Calculated properties

With LAK on r2SCAN geometries, we obtain for an O atom (bonded to 3 Ga; 2.93 Å from the defect) at an O vacancy (charge 0; the missing O was bonded to 3 Ga; nearest metals Ga at 1.5 Å, Ga at 2.0 Å, Ga at 2.1 Å, In at 3.5 Å and Ga at 3.7 Å) in amorphous In-Ga oxide (In:Ga = 1:5) (remark: such values missed their lab check; a learned potential made the glass) a ¹⁷O quadrupolar coupling constant C_Q of 4.29 MHz.
With r2SCAN, we obtain for an O atom (bonded to 3 In and 1 Zn at 2.11 to 2.31 Å) in amorphous indium zinc oxide with an atomic In:Zn ratio of 5:1 (defect-free, quenched sample 5) (remark: such values missed their lab check; a learned potential made the glass) a ¹⁷O quadrupolar coupling constant C_Q of 3.27 MHz and a ηQ of 0.43.
With LAK on r2SCAN geometries, we obtain for an O atom (bonded to 4 Zn; 2.80 Å from the defect) at an O vacancy holding one H (charge -1; as H on metal; the missing O was bonded to 1 In and 2 Zn; nearest metals Zn at 1.6 Å, Zn at 1.8 Å, In at 1.8 Å, In at 2.8 Å and Zn at 2.8 Å) in amorphous In-Ga-Zn-O (In:Ga:Zn = 1:1:4) (remark: such values missed their lab check; a learned potential made the glass; metals trap two of the electrons, and in HSE06 such forms are almost never as stable as charge +1) a ¹⁷O quadrupolar coupling constant C_Q of -3.09 MHz.
With r2SCAN, we obtain for an O atom (bonded to 3 Ga at 1.81 to 2.08 Å) in amorphous In-Ga-Zn oxide (In:Ga:Zn = 1:4:1) (defect-free, quenched sample 4) (remark: such values missed their lab check; a learned potential made the glass) a ¹⁷O quadrupolar coupling constant C_Q of 5.23 MHz and a ηQ of 0.83.
Calculations on an O atom (bonded to 2 In and 1 Ga; to 3 In and 1 Ga without the defect; 2.19 Å from the defect) at interstitial H (charge -1; as a hydroxyl; nearest metals In at 2.6 Å, In at 2.6 Å, Ga at 2.8 Å, Ga at 2.9 Å and In at 2.9 Å) in amorphous In-Ga oxide (In:Ga = 2:1) with LAK on r2SCAN geometries (remark: such values missed their lab check; a learned potential made the glass; it may ionize in a larger cell; metals trap two of the electrons, and in HSE06 such forms are almost never as stable as charge +1; includes a lasting rearrangement of the glass) yield a ¹⁷O quadrupolar coupling constant C_Q of 4.15 MHz.
Calculations on an O atom (bonded to 1 In, 2 Ga and 1 Zn; 2.64 Å from the defect) at an O vacancy (charge 0; the missing O was bonded to 2 In, 1 Ga and 1 Zn; nearest metals In at 1.7 Å, Ga at 1.8 Å, Zn at 2.2 Å, In at 2.4 Å and In at 3.4 Å) in amorphous In-Ga-Zn-O (In:Ga:Zn = 3:2:1) with HSE06 on r2SCAN geometries (remark: such values missed their lab check; a learned potential made the glass) yield a ¹⁷O quadrupolar coupling constant C_Q of 1.97 MHz.
Calculations on an O atom (bonded to 2 In and 2 Zn; 2.66 Å from the defect) at interstitial H (charge -1; as a hydroxyl; nearest metals Zn at 2.2 Å, Zn at 2.5 Å, Zn at 2.6 Å, In at 2.8 Å and In at 2.9 Å) in amorphous indium zinc oxide with an atomic In:Zn ratio of 1:2 with LAK on r2SCAN geometries (remark: such values missed their lab check; a learned potential made the glass; it may ionize in a larger cell; metals trap two of the electrons, and in HSE06 such forms are almost never as stable as charge +1; the sign means little, as η is near 1) yield a ¹⁷O quadrupolar coupling constant C_Q of -2.58 MHz.
With r2SCAN, we obtain for an O atom (bonded to 2 Ga and 1 Zn at 1.84 to 1.94 Å) in amorphous gallium zinc oxide with an atomic Ga:Zn ratio of 1:2 (defect-free, quenched sample 7) (remark: such values missed their lab check; a learned potential made the glass) a ¹⁷O quadrupolar coupling constant C_Q of 5.06 MHz and a ηQ of 0.41.
With LAK on r2SCAN geometries, we obtain for an O atom (bonded to 1 Ga and 2 Zn; 2.84 Å from the defect) at an O vacancy holding one H (charge +1; as H on metal; the missing O was bonded to 1 Ga and 3 Zn; nearest metals Zn at 2.0 Å, Zn at 2.0 Å, Ga at 2.1 Å, Zn at 2.1 Å and Ga at 3.2 Å) in amorphous gallium zinc oxide with an atomic Ga:Zn ratio of 1:1 (remark: such values missed their lab check; a learned potential made the glass) a ¹⁷O quadrupolar coupling constant C_Q of 3.91 MHz.
Calculations on an O atom (bonded to 1 In, 1 Ga and 2 Zn; 3.52 Å from the defect) at an O vacancy (charge 0; the missing O was bonded to 2 Ga and 2 Zn; nearest metals Ga at 1.3 Å, Zn at 1.8 Å, Zn at 2.0 Å, Ga at 2.4 Å and Ga at 3.2 Å) in amorphous In-Ga-Zn-O (In:Ga:Zn = 1:2:1) with LAK on r2SCAN geometries (remark: such values missed their lab check; a learned potential made the glass; includes a lasting rearrangement of the glass) yield a ¹⁷O quadrupolar coupling constant C_Q of 1.97 MHz.
Calculations on an O atom (bonded to 1 In and 3 Zn; 2.90 Å from the defect) at an O vacancy with one H 2.7 Å away (charge -1; as H on metal; the missing O was bonded to 1 In and 3 Zn; the metals nearest to the vacant site are In at 1.4 Å, Zn at 2.2 Å, Zn at 2.4 Å, Zn at 3.0 Å and In at 3.2 Å) in amorphous form of InGaZnO4 with HSE06 on r2SCAN geometries (remark: such values missed their lab check; a learned potential made the glass; metals trap two of the electrons, and in HSE06 such forms are almost never as stable as charge +1; includes a lasting rearrangement of the glass) yield a ¹⁷O quadrupolar coupling constant C_Q of 1.16 MHz.
With HSE06 on r2SCAN geometries, we obtain for an O atom (bonded to 3 In and 1 Ga at 1.83 to 2.55 Å) in amorphous indium gallium oxide with an atomic In:Ga ratio of 3:1 (defect-free, quenched sample 7) (remark: such values missed their lab check; a learned potential made the glass) a ¹⁷O quadrupolar coupling constant C_Q of 2.94 MHz.